Computed values

Task: estimate the ωB97M(2)//PBE0-D3(BJ) result for the gas-phase reaction SiH(NMe2)3 + NH3 → Si(NH2)(NMe2)3 + H2 (remark: not checked against measurements; the barrier from the reactants' complex may be much higher).
Answer: one-step enthalpic barrier at 298 K, measured from the isolated reactants 171.7 kJ mol⁻¹

Task: estimate the rev-vdW-DF2 result for an ordered monolayer of the phosphonic acid C10H6F17O3P (R-PO(OH)2 → RPO3* + H2, R = 1H,1H,2H,2H-perfluorodecyl) on clean molybdenum (110) surface (remark: not checked against measurements; a small difference, which magnifies errors).
Answer: ΔE_rxn per additional molecule for a coverage change from 2.38 to 2.86 nm⁻² (exothermic if negative) -4.0 eV and ΔE_rxn per additional molecule for a coverage change from 2.86 to 3.58 nm⁻² (exothermic if negative) -4.3 eV

Q: What does RPBE//rev-vdW-DF2 give for CHC* → C2* + H* on Ru(0001) precovered with 5.9 N/nm² (lateral cell area: 1.02 nm²) (remark: not checked against measurements; the layer rearranges into a higher form than its reference, and a lower one may exist)?
A: The ΔE_rxn (species adsorbed separately) is 0.72 eV.

Task: estimate the r2SCAN with HSE06 band edges result for interstitial N in rhombohedral lead zirconium titanium oxide (Pb₂ZrTiO₆) (R3m) (optimal growth conditions for doping, N at -1.03 eV on a chemical-potential scale where the pure element is 0) (remark: a lower state may be missing; the guest may have taken a host atom's site; not checked against measurements).
Answer: defect formation energy at the valence band maximum (q = -3) 11.46 eV

Q: What does PBEsol (partly with r2SCAN force constants) + T-matrix and Boltzmann transport give for interstitial H in cubic BAs (F-43m) (neutral, 1 unpaired electron, 1e20 defects/cm³) (remark: the same calculation in r2SCAN missed its lab check; leaves out scattering by the defect's spin or reorientation; from a small supercell, whose images affect the defect strongly; rough, as an atom is too loosely held to be harmonic)?
A: The lattice contribution to the thermal conductivity at 200 K is 256 W/m·K, the lattice contribution to the thermal conductivity at 400 K is 162 W/m·K and the lattice contribution to the thermal conductivity at 600 K is 125 W/m·K.

Task: estimate the ωB97M-V without VV10//ωB97X-D3(BJ) result for gaseous YH2 (name: yttrium dihydride).
Answer: dipole moment 2.82 D

Q: What does HSE06 on r2SCAN geometries give for an In atom (bonded to 5 O at 2.05 to 2.25 Å) in amorphous multicomponent oxide with In, Ga and Zn cations in a mole ratio of 1:3:2 (defect-free quenched configuration #5) (remark: such values missed their lab check, which had only other elements; a learned potential made the glass; the sign means little, as η is near 1)?
A: The ¹¹⁵In NMR quadrupolar coupling parameter C_Q is -265 MHz.

Task: estimate the PBE0-D3(BJ) result for the gas-phase reaction Zn(tfac)2 → Zn(tfac) + tfac (tfac: trifluoroacetylacetonato) (remark: not checked against measurements).
Answer: bond dissociation enthalpy (BDE) at 298 K 413.6 kJ mol⁻¹ and reaction entropy ΔSr (298 K, 1 bar) 216 J/(mol K)

Q: What does rev-vdW-DF2//r2SCAN+rVV10 give for the reaction In* + BCl3(g) → [1 B in In's place]* + InCl3(g) at a top In atom (originally bonded to 5 O) on clean In₂O₃(111), bixbyite (D5_3) structure (A = 1.78 nm² per surface cell) (remark: not checked against measurements)?
A: The conversion energy ΔE_conv is -0.07 eV.

Task: estimate the r2SCAN+rVV10//rev-vdW-DF2 result for the reaction Rh(C2H4)2(acac)* → Rh(C2H4)(acac)* + C2H4* on Rh(211) (acac: acetylacetonate) (remark: this method puts whole depositions too far uphill; the slab's lower magnetic state isn't used).
Answer: ΔE_rxn (species adsorbed separately) -1.57 eV

Task: estimate the optB88-vdW//rev-vdW-DF2 result for the reaction Al(N(CH3)2)3* → Al(N(CH3)2)2* + N(CH3)2* on Al-terminated γ-TiAl(110) (remark: this method puts whole depositions too far uphill).
Answer: ΔE_rxn (species adsorbed separately) -0.30 eV

Task: estimate the r2SCAN+rVV10 result for polar orthorhombic Hf₀.₅Zr₀.₅O₂ whose cation sites are 6.25% Al and 3.12% Si, with 1.56% of the O sites vacant to compensate (no applied stress, one quasirandom Zr₁₅Hf₁₄Al₂SiO₆₃ supercell, single-domain homogeneous reversal, Pbcm-mediated, O crossing from one side of the cation planes to the other) (remark: not checked against measurements; the polar phase is strongly distorted).
Answer: ΔEsw (switching barrier) 156.9 meV per formula unit, energy offset of the reversed-polarization state from the starting state, without dopant migration 13.2 meV per formula unit and ferroelectric polarization Ps along c, half of the total reversal 2P_s 82.1 μC/cm2

Q: What does r2SCAN ΔSCF on HSE06 geometries give for a Si atom (bonded to 4 O at 1.59 to 1.81 Å; 3.1 Å from the defect's centre; 5.0 Å into the amorphous SiO2 from the interface) at a Si dangling bond (backed by three O) (charge +1; 4.0 Å into the amorphous SiO2 from the interface) in a stack of film of SiO₂ on (110) Si₀.₇₅Ge₀.₂₅ fully strained to Si (remark: atoms' shifts narrowly missed their lab check; one small model of the interface; atoms move off their sites; a final state kept from drawing electrons into an empty level; the frozen core made Si's shifts 12% too large in test molecules; includes this model's interface dipole)?
A: The Si 2p XPS chemical shift relative to the average binding energy inside defect-free Si₀.₇₅Ge₀.₂₅ is 5.52 eV.

Task: estimate the r2SCAN with HSE06 band edges result for Ge-site Pd in zinc blende Ge₀.₅Si₀.₅ (F-43m) (remark: unreliable, as a larger cell changes the relaxation energy greatly).
Answer: mean phonon energy ħω for hole capture at q = -1 33 meV

Q: What does optB88-vdW on rev-vdW-DF2 geometries give for an ordered monolayer of the alkene C14H28 (Si-H* + R-CH=CH2 → Si-CH2CH2R*, R = dodecyl) on Si(111) surface whose outermost atoms are each bonded to one terminal H (2-molecule cell, 3.91 molecules/nm²) (remark: not checked against measurements)?
A: The SAM formation energy per molecule vs the unfunctionalized surface and gas-phase precursor (negative if exothermic) is -2.77 eV.

Q: What does r2SCAN+rVV10 give for a neutral C atom on Si's site in clean Si(001)-2×1, strained by −3.0% in its plane (lateral cell size 2.22 nm²) (remark: includes a rearrangement of the surface)?
A: The change in the cell's outward dipole (with C in the third atomic layer (under a dimer row), from the slab with C in the ninth atomic layer) is -0.01 e Å.

Q: What does PBEsol on HSE06 geometries give for interstitial N in β-Ga₂O₃ (charge +2, spin 1/2, about C1 symmetry, nucleus: Ga with 6 O at 1.90 to 2.05 Å, 2.77 Å from the atom with the most spin) (remark: the isotropic part lacks core polarization)?
A: The A_iso(⁶⁹Ga) is 172 MHz and the dipolar hyperfine coupling T(⁶⁹Ga) (A∥ = A_iso + 2T) is 8.38 MHz.

Task: estimate the HISS result for a pair made of an O vacancy defect and Hf-site Zr in m-HfO₂ (4-coordinate O site, mean O–Hf bond length 2.20 Å, spin-only moments 1 μB (charge -1) and 0 μB (charge -2)) (remark: the spin is unsure; such values missed their lab check).
Answer: E(q = -1, Req of q = -2) − E(q = -1, Req of q = -1) 0.76 eV, Huang–Rhys factor on the q = -1 potential energy surface, starting from the q = -2 structure 20, effective harmonic phonon energy of the q = -1 potential energy curve in the -1/-2 configuration coordinate diagram 30 meV, E(q = -2, Req of q = -1) − E(q = -2, Req of q = -2) 0.68 eV, Huang–Rhys factor on the q = -2 potential energy surface, starting from the q = -1 structure 17 and effective harmonic phonon energy of the q = -2 potential energy curve in the -1/-2 configuration coordinate diagram 29 meV

Task: estimate the LAK on r2SCAN geometries result for an In atom (bonded to 6 O; 3.65 Å from the defect) at an O vacancy holding two H (charge 0; as two H on metals; the missing O was bonded to 1 In, 1 Ga and 2 Zn; nearest metals Zn at 1.9 Å, Ga at 1.9 Å, Zn at 2.2 Å, In at 2.8 Å and Ga at 3.4 Å) in amorphous multicomponent oxide with In, Ga and Zn cations in a mole ratio of 3:1:2 (remark: such values missed their lab check, which had only other elements; a learned potential made the glass).
Answer: ¹¹⁵In NMR quadrupolar coupling parameter C_Q -288 MHz

Q: What does r2SCAN ΔSCF on r2SCAN+rVV10 geometries give for an O atom (bonded to H and C, and to Ta of the surface; donating an H bond to O) of intact adsorbed acetylacetone (enol) on clean c-TaN(100) with a distorted structure (coverage 0.65 × 10¹⁴ cm⁻²) (remark: its lab check passed, but had no case like this; the thin slab distorts; the surface is metastable, as it has a lower form; the slab is probably too thin, so it may be 0.4 eV off; at best metastable, as a reacted form is lower)?
A: The O 1s core-level binding energy relative to EF (calibrated against one experimental peak) is 533.15 eV.

Q: What does rev-vdW-DF2 give for Al(C₂H₅)₂Cl surface species on an Al₃Ta(110) slab with aluminum termination (remark: some starts fell apart, so it may be short-lived)?
A: The Al-Cl bond length of the adsorbed species is 2.38 Å.

Q: What does r2SCAN give for interstitial C in quartz (SiO₂) (P3₂21) (total spin moment of 1 μB in the -1 charge state and 0 μB in the -2 charge state) (remark: such values missed their lab check)?
A: The emission linewidth at 0 K for hole capture by the -2 charge state is 0.70 eV.

Task: estimate the r2SCAN-D4//ωB97X-D3(BJ) result for the gas-phase dissociative electron attachment e⁻ + WO2Et2 → WO2Et + C2H5⁻ (remark: not checked against measurements).
Answer: 0 K thermochemical threshold energy 3.47 eV

Q: What does r2SCAN with a full core hole give for an O atom (of a hydroxyl; neighbours Ga at 1.88 Å (which has 4 O), Zn at 2.09 Å (5 O), Zn at 2.25 Å (5 O); H at 0.974 Å; 0.97 Å from the defect) at interstitial H (charge +1; as a hydroxyl; nearest metals Ga at 2.4 Å, Zn at 2.5 Å, Zn at 2.7 Å, Zn at 2.8 Å and Ga at 3.0 Å) in non-crystalline InGaZnO₄ (spectral broadening 1 eV, measured ZnO peak used as the energy calibration standard) (remark: not checked against measurements; a learned potential made the glass)?
A: The O K-edge XAS peak cross-section (1st of 2 peaks) is 1.94 Mb and the σ_peak (O K-edge, 2nd of 2 peaks) is 0.70 Mb.